DFT results

niobium subnitride in Pnnm; DFT-r2SCAN; bare Drude plasma energy 5.23 eV; smallest principal value of unscreened ħω_p 4.75 eV; lowest-energy plasmon 20.60 eV; solar-weighted absorptance of an optically thick sample 43 %; visible light transmittance of a 10 nm film 22 %; spectral width of the hyperbolic regime 0.00 eV
YTi2Ni9 intermetallic in P4/mmm; DFT-r2SCAN; bare Drude plasma energy 2.99 eV; lowest-energy plasmon 14.52 eV; solar-weighted absorptance of an optically thick sample 39 %; visible light transmittance of a 10 nm film 10 %; spectral width of the hyperbolic regime 0.00 eV; average imaginary part of the interband relative permittivity (800–2500 nm) 26
MgPt7Ge2Bi2 in I4/mmm; DFT-r2SCAN; bare Drude plasma energy 4.67 eV; smallest principal value of unscreened ħω_p 3.10 eV; lowest-energy plasmon 14.21 eV; localized surface plasmon resonance quality factor −ε1/ε2 at 633 nm 0.31; solar-weighted absorptance of an optically thick sample 32 %; visible light transmittance of a 10 nm film 20 %
GdRuGa3 intermetallic in Pm-3m; DFT-r2SCAN; bare Drude plasma energy 3.29 eV; lowest-energy plasmon 15.40 eV; solar-weighted absorptance of an optically thick sample 46 %; visible light transmittance of a 10 nm film 20 %; average imaginary part of the interband relative permittivity (800–2500 nm) 26
LaPt4Sn12 intermetallic in Im-3; DFT-r2SCAN; bare Drude plasma energy 3.36 eV; lowest-energy plasmon 14.29 eV; solar-weighted absorptance of an optically thick sample 37 %; visible light transmittance of a 10 nm film 16 %; average imaginary part of the interband relative permittivity (800–2500 nm) 49
Ti2RuRh9 in P4/mmm; DFT-r2SCAN; bare Drude plasma energy 5.26 eV; smallest principal value of unscreened ħω_p 3.88 eV; lowest-energy plasmon 9.47 eV; localized surface plasmon resonance quality factor −ε1/ε2 at 633 nm 0.28; solar-weighted absorptance of an optically thick sample 28 %; visible light transmittance of a 10 nm film 9 %
La3Mg2Zn7 intermetallic in R-3m; DFT-r2SCAN; bare Drude plasma energy 3.68 eV; smallest principal value of unscreened ħω_p 3.33 eV; lowest-energy plasmon 12.13 eV; localized surface plasmon resonance quality factor −ε1/ε2 at 633 nm 0.34; solar-weighted absorptance of an optically thick sample 35 %; visible light transmittance of a 10 nm film 22 %
NiInGa4 intermetallic in P21/m; DFT-r2SCAN; bare Drude plasma energy 6.40 eV; smallest principal value of unscreened ħω_p 5.31 eV; lowest-energy plasmon 13.80 eV; localized surface plasmon resonance quality factor −ε1/ε2 at 633 nm 0.73; solar-weighted absorptance of an optically thick sample 24 %; visible light transmittance of a 10 nm film 13 %
LaPdP (lanthanum palladium phosphide) in P63/mmc; DFT-r2SCAN; bare Drude plasma energy 1.73 eV; smallest principal value of unscreened ħω_p 0.94 eV; lowest-energy plasmon 13.85 eV; solar-weighted absorptance of an optically thick sample 56 %; visible light transmittance of a 10 nm film 28 %; spectral width of the hyperbolic regime 0.11 eV
Zr4FeCo3 intermetallic in I4/mmm; DFT-r2SCAN; bare Drude plasma energy 4.46 eV; lowest-energy plasmon 16.51 eV; solar-weighted absorptance of an optically thick sample 47 %; visible light transmittance of a 10 nm film 22 %; spectral width of the hyperbolic regime 0.00 eV; average imaginary part of the interband relative permittivity (800–2500 nm) 16
RhRuO4 (rhodium ruthenium oxide) in Cmmm; DFT-r2SCAN; bare Drude plasma energy 1.91 eV; smallest principal value of unscreened ħω_p 1.16 eV; lowest-energy plasmon 8.68 eV; solar-weighted absorptance of an optically thick sample 57 %; visible light transmittance of a 10 nm film 57 %; spectral width of the hyperbolic regime 0.00 eV
La3Mg2Pd4 intermetallic in C2/m; DFT-r2SCAN; bare Drude plasma energy 3.19 eV; smallest principal value of unscreened ħω_p 2.89 eV; lowest-energy plasmon 10.64 eV; localized surface plasmon resonance quality factor −ε1/ε2 at 633 nm 0.30; solar-weighted absorptance of an optically thick sample 41 %; visible light transmittance of a 10 nm film 36 %
anti-Th3P4-type Nd4Sb3; r²SCAN+rVV10; bare Drude plasma energy 2.29 eV; lowest-energy plasmon 14.44 eV; solar-weighted absorptance of an optically thick sample 55 %; visible light transmittance of a 10 nm film 43 %; average imaginary part of the interband relative permittivity (800–2500 nm) 19
Sc4Rh3Al intermetallic in P4/mmm; DFT-r2SCAN; bare Drude plasma energy 4.19 eV; smallest principal value of unscreened ħω_p 3.92 eV; lowest-energy plasmon 12.93 eV; localized surface plasmon resonance quality factor −ε1/ε2 at 633 nm 0.30; solar-weighted absorptance of an optically thick sample 43 %; visible light transmittance of a 10 nm film 48 %
RbCr3F9 (rubidium chromium fluoride) in P6/mmm; r²SCAN+U; bare Drude plasma energy 1.91 eV; smallest principal value of unscreened ħω_p 0.31 eV; lowest-energy plasmon 2.32 eV; extent of the optically clear region above the plasmon energy 5.36 eV; solar-weighted absorptance of an optically thick sample 75 %; visible light transmittance of a 10 nm film 99 %
Ag7Ga2 intermetallic in P-31m; DFT-r2SCAN; bare Drude plasma energy 7.42 eV; smallest principal value of unscreened ħω_p 7.19 eV; lowest-energy plasmon 8.49 eV; localized surface plasmon resonance quality factor −ε1/ε2 at 633 nm 1.8; solar-weighted absorptance of an optically thick sample 19 %; visible light transmittance of a 10 nm film 30 %
MgAlF6 in Fm-3m; DFT-r2SCAN; bare Drude plasma energy 1.60 eV; lowest-energy plasmon 1.51 eV; extent of the optically clear region above the plasmon energy 15.32 eV; average imaginary part of the interband relative permittivity (800–2500 nm) 0.94
Ti4AsPN2 in P-6m2; DFT-r2SCAN; bare Drude plasma energy 2.84 eV; lowest-energy plasmon 17.29 eV; solar-weighted absorptance of an optically thick sample 42 %; visible light transmittance of a 10 nm film 20 %; spectral width of the hyperbolic regime 0.00 eV; average imaginary part of the interband relative permittivity (800–2500 nm) 41
CuAu2 intermetallic in C2/m; DFT-r2SCAN; bare Drude plasma energy 8.03 eV; smallest principal value of unscreened ħω_p 7.68 eV; localized surface plasmon resonance quality factor −ε1/ε2 at 633 nm 1.4; solar-weighted absorptance of an optically thick sample 22 %; visible light transmittance of a 10 nm film 43 %; spectral width of the hyperbolic regime 0.00 eV
YbPtSn intermetallic in P-62m; DFT-r2SCAN; bare Drude plasma energy 3.13 eV; smallest principal value of unscreened ħω_p 2.84 eV; lowest-energy plasmon 14.42 eV; localized surface plasmon resonance quality factor −ε1/ε2 at 633 nm 0.05; solar-weighted absorptance of an optically thick sample 46 %; visible light transmittance of a 10 nm film 30 %
Ca2IrPd3Ga4 intermetallic in P-4m2; DFT-r2SCAN; bare Drude plasma energy 4.39 eV; smallest principal value of unscreened ħω_p 3.89 eV; lowest-energy plasmon 13.04 eV; localized surface plasmon resonance quality factor −ε1/ε2 at 633 nm 0.69; solar-weighted absorptance of an optically thick sample 31 %; visible light transmittance of a 10 nm film 30 %
Pd2Cu5Ag2 intermetallic in C2/m; DFT-r2SCAN; bare Drude plasma energy 6.44 eV; smallest principal value of unscreened ħω_p 5.97 eV; localized surface plasmon resonance quality factor −ε1/ε2 at 633 nm 0.74; solar-weighted absorptance of an optically thick sample 29 %; visible light transmittance of a 10 nm film 33 %; spectral width of the hyperbolic regime 0.00 eV
Mg2Hf2Ir3 intermetallic in R-3m; DFT-r2SCAN; bare Drude plasma energy 4.14 eV; smallest principal value of unscreened ħω_p 3.27 eV; lowest-energy plasmon 14.43 eV; localized surface plasmon resonance quality factor −ε1/ε2 at 633 nm 0.12; solar-weighted absorptance of an optically thick sample 44 %; visible light transmittance of a 10 nm film 32 %
PrRu4P12 (praseodymium ruthenium phosphide) in Im-3; DFT-r2SCAN; bare Drude plasma energy 1.57 eV; lowest-energy plasmon 20.02 eV; onset of interband transitions 0.32 eV; solar-weighted absorptance of an optically thick sample 58 %; visible light transmittance of a 10 nm film 28 %; average imaginary part of the interband relative permittivity (800–2500 nm) 7.7
Y4Ni2Ru intermetallic in C2/m; DFT-r2SCAN; bare Drude plasma energy 3.29 eV; smallest principal value of unscreened ħω_p 2.67 eV; lowest-energy plasmon 13.17 eV; solar-weighted absorptance of an optically thick sample 44 %; visible light transmittance of a 10 nm film 25 %; spectral width of the hyperbolic regime 0.00 eV
YZn11Al intermetallic in C2/m; DFT-r2SCAN; bare Drude plasma energy 5.70 eV; smallest principal value of unscreened ħω_p 5.12 eV; lowest-energy plasmon 12.62 eV; localized surface plasmon resonance quality factor −ε1/ε2 at 633 nm 0.08; solar-weighted absorptance of an optically thick sample 32 %; visible light transmittance of a 10 nm film 9 %
ScNbCu intermetallic in P4/nmm; DFT-r2SCAN; bare Drude plasma energy 4.18 eV; smallest principal value of unscreened ħω_p 3.45 eV; lowest-energy plasmon 13.75 eV; solar-weighted absorptance of an optically thick sample 42 %; visible light transmittance of a 10 nm film 22 %; spectral width of the hyperbolic regime 0.00 eV
La4AsP2S in Imma; r²SCAN+rVV10; bare Drude plasma energy 3.37 eV; lowest-energy plasmon 1.08 eV; extent of the optically clear region above the plasmon energy 0.37 eV; solar-weighted absorptance of an optically thick sample 67 %; visible light transmittance of a 10 nm film 51 %; spectral width of the hyperbolic regime 0.00 eV
TiCr5 intermetallic in Cmmm; DFT-r2SCAN; bare Drude plasma energy 3.53 eV; smallest principal value of unscreened ħω_p 2.93 eV; lowest-energy plasmon 9.65 eV; solar-weighted absorptance of an optically thick sample 47 %; visible light transmittance of a 10 nm film 20 %; spectral width of the hyperbolic regime 0.00 eV
Sc6AlSb2 in P-62m; DFT-r2SCAN; bare Drude plasma energy 1.68 eV; smallest principal value of unscreened ħω_p 1.44 eV; lowest-energy plasmon 14.65 eV; localized surface plasmon resonance quality factor −ε1/ε2 at 633 nm 0.03; solar-weighted absorptance of an optically thick sample 54 %; visible light transmittance of a 10 nm film 37 %
Hf4AlC2S in P-6m2; DFT-r2SCAN; bare Drude plasma energy 3.17 eV; smallest principal value of unscreened ħω_p 1.91 eV; lowest-energy plasmon 20.18 eV; solar-weighted absorptance of an optically thick sample 49 %; visible light transmittance of a 10 nm film 32 %; spectral width of the hyperbolic regime 0.00 eV
Pd8AgAl2 intermetallic in Immm; DFT-r2SCAN; bare Drude plasma energy 4.25 eV; smallest principal value of unscreened ħω_p 4.19 eV; localized surface plasmon resonance quality factor −ε1/ε2 at 633 nm 0.37; solar-weighted absorptance of an optically thick sample 35 %; visible light transmittance of a 10 nm film 24 %; spectral width of the hyperbolic regime 0.00 eV